Simulation summary

[PBEsol on r²SCAN geometries] Ni3Si (No. 221), interstitial Sn (remark: not checked against measurements; a lower, disordered structure isn't counted; it pushes an atom of Ni off its site): solution energy of Sn relative to bulk Sn = 5.12 eV
[r2SCAN] ZrSi2 (No. 63), Zn-on-Si substitution, the lowest of the inequivalent sites, rich limits set by the pure elements or spontaneous vacancies, ignoring other compounds (remark: not checked against measurements): solution energy of Zn under Zr-rich conditions, relative to bulk Zn = -0.75 eV, solution energy of Zn under Si-rich conditions, relative to bulk Zn = 0.04 eV
[PBEsol on r²SCAN geometries] an extra Pd atom in amorphous MoN, relaxed from the largest voids, mean over sites (remark: not checked against measurements; a learned potential made the glass; an estimate, as the glass settled further at some sites; the glass settled further at some sites): solution energy relative to bulk Pd = 0.69 eV
[PBEsol on r²SCAN geometries] tantalum interstitial in amorphous ZrB2, relaxed from the largest voids, mean over sites (remark: not checked against measurements; a learned potential made the glass): solution energy relative to bulk Ta = 0.27 eV